Simulation summary

cesium hydride (Pm-3m) (+3% biaxial (111) strain at constant perpendicular cell length) was studied in r²SCAN (remark: doubtful), where its electron effective mass m* equals 0.40 m_e.
In experiments on Nb2O5 (phase not stated), the electron mass is 3 m_e (density-of-states). M-niobium pentoxide was studied in MGGAC, where its electron effective mass m* equals 0.54 m_e.
Within rVV10, C7H5NO5 (P-1) (ε_biax = -1.6% in the (100) plane) is found to have an electron effective mass m* of 3.24 m_e.
Pb3STeSe (C2/m) (ε_biax = -1.2% in the (100) plane) was studied in r2SCAN+rVV10, where its electron effective mass m* equals 0.15 m_e.
Mg2Zn3S2Se3 (Imm2) (ε_biax = +2% in the (010) plane) was studied in HSE06, where its electron effective mass m* equals 0.18 m_e.
Within r²SCAN, chalcopyrite silver aluminum sulfide ([110], [001] shear strain component = +3%) is found to have an electron effective mass m* of 0.24 m_e.
Within optB88-vdW, C2H6Br5SeTa (Cmc21) (ε_biax = +0.8% in the (100) plane) (remark: doubtful) is found to have an electron effective mass m* of 3.95 m_e.
As measured, unstrained SiC (alpha, wurtzite, P63mc) has an electron mass of 0.6 m_e (300 K). Within HSE06, 36H-silicon carbide (+3% axial strain in the [0001] direction) is found to have an electron effective mass m* of 0.53 m_e.
Within LDA, Br3F (Cmc21) is found to have an electron effective mass m* of 0.91 m_e.
Cs4CdZnSn2 (C2/m) was studied in optB86b-vdW, where its electron effective mass m* equals 0.49 m_e.
Within r2SCAN+rVV10, W3MoSe6Te2 (Pmm2) (remark: doubtful) is found to have an electron effective mass m* of 0.59 m_e.
delafossite ScCuO2 (R-3m) (ε_biax = +1.5% in the (0001) plane) was studied in r²SCAN, where its electron effective mass m* equals 0.72 m_e.